| Crystal | System | Functional | Remark | Result |
|---|---|---|---|---|
| free-standing HfO₂ slab (parent phase: polar orthorhombic Pca21, orientation: (100), cation layers: 6) | polar axis c, 1×2 cell, bare, doped with 1 Be for Hf and 1 O vacancy per 51 Å² cell, dopants in the middle layers | r2SCAN+rVV10 | not checked against measurements; the doped film is only metastable | effective coordination number averaged over Be sites 3.9; average nearest-neighbor bond length of Be 1.672 Å; mean Be Bader charge 1.74 e; minimum distance r_min from Be to the O vacancy site 2.79 Å; average change in host bond vectors far from the dopant sites 0.15 Å |
| 7-cation-layer free-standing (100) slab of NaCl-type MgO (Fm-3m) | 3×3 cell, bare, doped with 1 Be for Mg per 79 Å² cell, dopants in the outermost cation layer | r2SCAN+rVV10 | not checked against measurements | effective coordination number averaged over Be sites 3.0; average nearest-neighbor bond length of Be 1.644 Å; mean Be Bader charge 1.74 e; average change in host bond vectors far from the dopant sites 0.00 Å |